Task: estimate the r²SCAN+rVV10 result for wurtzite-type AlN substituted with zinc on 12.5% of the cation sites and compensating nitrogen vacancies on 4.17% of the nitrogen sites (stress-free, one quasi-random Al42Zn6N46 cell).
Answer: clamped static relative permittivity perpendicular to the c axis 7.96 and ε_∥(0) for E ∥ c at fixed strain 9.60

Task: estimate the HISS + transition-state theory with a kT/h prefactor result for Si dangling bond back-bonded to two N and one O near the Si4O5N2/Si(001) interface (4.1 Å into the amorphous Si4O5N2 from interface 1, total charge 0, reaction: Si-F + H2O → Si-OH + HF) (remark: one path at one site in one model; an end point may not be fully relaxed; the products have a lower arrangement; not checked against measurements).
Answer: log10 k_r (s⁻¹, ZPE-corrected, T = 125 °C) 2.8 and log10 k_r (s⁻¹, ZPE-corrected, T = 400 °C) 7.1

Q: What does CCSD(T)//ωB97X-D3(BJ) give for the O⁻ + OsO2⁺ ion-pair channel of gas-phase OsO3 under electron impact (remark: not checked against measurements; some of this molecule's thresholds have a large triples correction)?
A: The 0 K thermochemical limit for the reaction is 14.67 eV.

Task: estimate the optB88-vdW//rev-vdW-DF2 result for the dissociation of adsorbed SiF2CH3 into adsorbed CH3 and SiF2 on the Si-terminated NiSi2(111) surface (remark: not checked against measurements).
Answer: reaction energy at infinite separation of the adsorbed species 0.26 eV

Q: What does LAK ΔSCF on r²SCAN geometries give for a Ga atom (with a share of the trapped electrons; neighbours O at 1.84, 1.90 and 1.94 Å; nearest metal Ga at 2.55 Å; 4.61 Å from the defect) at an O vacancy holding one H (charge -1; as H on metal; the missing O was bonded to 3 Ga; nearest metals Ga at 2.1 Å, Ga at 2.2 Å, Ga at 2.3 Å, Ga at 3.1 Å and Ga at 3.7 Å) in amorphous In-Ga mixed oxide with a molar In-to-Ga ratio of 1:5 (remark: not checked against measurements; a learned potential made the glass; metals trap two of the electrons, and in HSE06 such forms are almost never as stable as charge +1; includes a lasting rearrangement of the glass; without the cell's charged background, about 0.2 eV higher per unit of positive charge)?
A: The Ga 2p XPS binding energy shift vs. the mean over Ga atoms in the defect-free film is -0.38 eV.

Q: What does B2GP-PLYP-D3(BJ)//ωB97X-D3(BJ) give for gas-phase negative ion formation via e⁻ + RuO2H2 → Ru(O)H2 + O⁻ (remark: not checked against measurements)?
A: The 0 K thermochemical limit for the reaction is 4.45 eV.

Q: What does r²SCAN+rVV10 give for the reaction La-O + HF → La-F + H-O of one molecule with one La-O bond in amorphous LaAlO3 (at one 2.5 Å bond picked as typical, with the attacked La bonded to 8 O, and the leaving O to 1 Al and 3 La at angles of 92°, 98° and 104° to the bond, in the product) (remark: a learned potential made the glass; other bonds change too; the molecule falls apart with no barrier)?
A: The La(attacked)–O(leaving) distance is 3.28 Å, the La–F_mol distance at the attacked La is 2.39 Å, the interatomic distance between the reacting molecule's F and the migrating H is 3.79 Å and the separation between the departing oxygen and the hydrogen being transferred is 0.99 Å.

Task: estimate the DFT-HSE06 result for a tungsten atom occupying an aluminum lattice site in aluminum nitride (AlN) (in its lowest form at each charge) (remark: not checked against measurements).
Answer: relaxation volume at charge +1, Fermi level at the top of the valence band 5.2 Å3, ΔV_rel (q = +1, E_F = E_C) 12.2 Å3, biaxial strain coefficient of the formation energy ((001) plane, tensile strain positive) in charge state +1, Fermi energy at the valence-band maximum -90 meV/% and linear coefficient of E_f(ε) for uniaxial stress in the [100] direction, ε > 0 in tension, charge state +1, ε_F at the VBM -32 meV/%

Q: What does PBEsol ΔSCF on r²SCAN+rVV10 geometries give for a surface Ru atom (bonded to 6 Al and 4 Ru, and to Cl of the adsorbate; 0.1 Å above the adsorbate-free surface's top heavy atom; one of 2 alike) beside intact adsorbed SOCl2 on pristine RuAl (110) facet (coverage 1.00 per nm²) (remark: its lab check passed, but had no case like this; partly dissociated, with a bond stretched by over 18%; at best metastable, as a reacted form is lower)?
A: The Ru 3d5/2 binding energy shift relative to the substrate peak is 0.11 eV.

Q: What does HISS + transition-state theory with r²SCAN prefactors give for an O vacancy in amorphous InGaZnO4 (cooled at 270 K/ps) (168-atom sample no. 3) (remark: a learned potential made the glass; not checked against measurements; corrected for the glass's own relaxation)?
A: The log10 D (cm²/s) at 100 °C, q = +2 is -19.9, the log10 D (cm²/s) at 200 °C, q = +2 is -15.8, the log10 D (cm²/s) at 300 °C, q = +2 is -13.2 and the log10 D (cm²/s) at 400 °C, q = +2 is -11.4.

Task: estimate the r²SCAN+rVV10 result for the band of the antisymmetric Si-H stretch of SiH3 bonded to O (2 modes per cell) at the reacting site after the step O-H* + SiH3(NSi2H6) → O-SiH3* + disilazane on hydroxylated alpha-Al2O3 (0001) carrying 15.3 × 10¹⁴ bridging OH/cm² (1.4 nm² cell) (remark: such values missed their lab check in r2SCAN+rVV10; the product may have lower forms).
Answer: harmonic vibrational frequency (intensity-weighted average) 2176 cm-1, anharmonic wavenumber estimated from a Morse potential 2097 cm-1 and vibrational wavenumber in the harmonic approximation with hydrogen exchanged for deuterium 1569 cm-1

Task: estimate the transition-state theory with Eckart tunneling on ωB97M-V//ωB97X-D3(BJ) result for the gas-phase reaction HfCpCl3 + SiF(OH)(OSiH3)2 → Hf(OSiF(OSiH3)2)CpCl2 + HCl (second reactant: a molecular model of a silanol beside a fluoride; surface modeled: silica) (remark: not checked against measurements; overstated, as the saddle lies below the reactants).
Answer: log₁₀ of the second-order rate constant (cm³ molecule⁻¹ s⁻¹) in the infinite-pressure limit at 100 °C -17.4, log₁₀ of the second-order rate constant (cm³ molecule⁻¹ s⁻¹) in the infinite-pressure limit at 200 °C -17.5, log₁₀ of the second-order rate constant (cm³ molecule⁻¹ s⁻¹) in the infinite-pressure limit at 300 °C -17.5 and log₁₀ of the second-order rate constant (cm³ molecule⁻¹ s⁻¹) in the infinite-pressure limit at 400 °C -17.5

Task: estimate the RPBE ΔSCF on r²SCAN+rVV10 geometries result for an N atom (bonded to 2 C and Hf, and to Ti of the surface; N-C 1.46 Å, N-Hf 2.10 Å, N-surface Ti 2.39 Å) of intact adsorbed Hf(NMe2)4 on pristine TiN (100) facet (coverage 0.86 per nm²) (remark: its lab check passed, but had no case like this; the hole is probably overscreened in this small cell).
Answer: N 1s XPS peak position on a Fermi-referenced binding-energy scale calibrated with one measured line 399.46 eV and N 1s binding energy shift relative to the substrate peak 2.25 eV

Q: What does rev-vdW-DF2//r²SCAN+rVV10 give for the reaction O-H* + HfCl4 → O-HfCl3* + HCl at a full inhibitor layer of (dimethylamino)trimethylsilane (bound by SiMe3(NMe2) + H* → SiC3H9* + C2H7N; 2.0 per nm²), less one molecule per cell, on β-Si3N4(0001) with mixed OH/NH termination (6.0 and 6.0 groups per nm², respectively) (1.50 nm² cell) (remark: not checked against measurements; the slab has a lower form)?
A: The reaction energy including product desorption, relative to the separated reactants is -0.19 eV.

Task: estimate the RPBE//r²SCAN+rVV10 result for the reaction Ga(CH3)3(g) → Ga(CH3)2* + CH3* (dissociative adsorption; Ga(CH3)2 goes to the Si rest atom and CH3 to the Si adatom) at an adatom and the nearest rest atom (bare Si and bare Si) on clean Si(111)-2×2 with adatoms (1.54 nm² cell) (remark: r2SCAN+rVV10 missed its lab check on barriers).
Answer: E_a (from the adsorbed state) 0.19 eV, saddle-point energy relative to the reactant asymptote 0.08 eV and backward energy barrier 1.72 eV

Task: estimate the rev-vdW-DF2 result for the reaction Al(CH3CH(CH2)CH3)I2* → Al(CH3CH(CH2)CH3)I* + I* on Al-terminated θ-CuAl2(001).
Answer: stretched Al-I bond length in the TS geometry (bond breaking) 3.52 Å, rigid-slab imaginary frequency at the first-order saddle point, given as a positive number 47 cm-1, q_ads(TS), net Bader charge -1.18 e and ΔZPE‡ (forward) -0.02 eV

Task: estimate the r²SCAN+rVV10 result for tetraisopropoxohafnium adsorbed on a-TiO2 with an OH site density of 4.1 sites/nm² (1.46 nm² cell) (remark: one patch of a glass that a learned potential made).
Answer: shortest O–Ti distance between the molecule and the surface (O in the molecule, Ti in the surface) 2.01 Å, shortest Hf–O distance between the molecule and the surface (Hf in the molecule, O in the surface) 2.21 Å, percentage elongation of the most stretched Hf-O bond of the adsorbate 12 % and net charge of the adsorbed molecule by Bader charge analysis 0.20 e

Task: estimate the PBEsol ΔSCF on r²SCAN+rVV10 geometries result for a C atom (in C3H7O; bonded to H, O and 2 C) of reacted iPrOH (split into C3H7O (on Si) and H (on O)) on amorphous SiO2 after drying, with 1.4 free OH/nm² and exposed, strained Si centers (coverage 0.69 per nm²) (remark: its lab check passed, but had no case like this; one small patch, and a learned potential made the glass; the surface is metastable, as it has a lower form; other products may be lower).
Answer: C 1s core ionization energy (relative to the vacuum level of the surface with no adsorbate, calibrated using one experimental peak) 292.56 eV

Task: estimate the HSE06 on r²SCAN geometries result for an O atom (bonded to 1 In, 1 Ga and 1 Zn; 3.97 Å from the defect) at an O vacancy holding one H (charge +1; as H on metal; the missing O was bonded to 1 Ga and 2 Zn; nearest metals Ga at 1.9 Å, Zn at 2.0 Å, Zn at 2.8 Å, Zn at 3.0 Å and Zn at 3.3 Å) in a-In–Ga–Zn–O with cation ratio In:Ga:Zn = 2:1:1 (remark: such values missed their lab check; a learned potential made the glass).
Answer: ¹⁷O NMR quadrupolar coupling parameter C_Q 5.27 MHz

Q: What does transition-state theory on optB88-vdW//r²SCAN+rVV10 give for the reaction Mo(cht)(CO)3 → Mo(cht)(CO)2* + CO* (Mo(cht)(CO)3 = tricarbonyl(cycloheptatriene)molybdenum) at a full inhibitor layer of aniline (bound by aniline → C6H6N* + ½ H2; 2.6 per nm²), less one molecule per cell, on bare Mo(110) surface (1.54 nm² cell, gas at 10 Pa) (remark: not checked against measurements; a spectator ligand has slipped on or left its metal; an unconfirmed saddle; with estimated vibrations)?
A: The Arrhenius activation energy E_a with the adsorbed state as initial state, T = 250 °C is 1.20 eV, the log10 of the forward rate constant from the adsorbed state (s⁻¹) at 250 °C is 1.6, the log10(k_rev/s⁻¹) at 250 °C is 12.5 and the log10 of the gross forward rate per site in s⁻¹ at 250 °C, not corrected for the reverse reaction is 1.6.

Task: estimate the scalar-relativistic ωB97M-V result for an isolated pair of neutral Ca and Sb atoms (lowest electronic state found, classical scattering by the repulsive part of the potential, by centre-of-mass energy) (remark: not checked against measurements).
Answer: σ_m at 100 eV 4.84 Å², σ_m at 300 eV 2.85 Å², σ_m at 1000 eV 1.44 Å² and σ_m at 3000 eV 0.716 Å²

Task: estimate the ωB97M-V//ωB97X-D3(BJ) result for the gas-phase dissociation SiMe(SiH3)⁺ → SiMe + SiH3⁺ (remark: not checked against measurements).
Answer: dissociation energy at 0 K 2.94 eV

Task: estimate the r²SCAN on HSE06 geometries result for a magnesium atom occupying an indium lattice site in bixbyite indium(III) oxide (charge 0, spin 1/2, on the In site with 6 O at a mean 2.19 Å, about C2 symmetry, nucleus: In with 6 O at 2.17 to 2.23 Å, 2.23 Å from the atom with the most spin, mean of 2 alike) (remark: a lower, rearranged state exists).
Answer: e²Qq/h of ¹¹⁵In 141 MHz and Voronoi spin population of the atom -0.004 electrons

Q: What does DFT (LDA) give for Dy-doped zinc-blende AlN (8.33% of cations replaced) (stress-free, one quasi-random Al44Dy4N48 cell) (remark: not checked against measurements)?
A: The lattice parameter a is 4.411 Å.